First-principles data

La4GaSb(100) surface (C2/c, monoclinic), 4.1 Å film by PBEsol -> calculated band gap 0.00 eV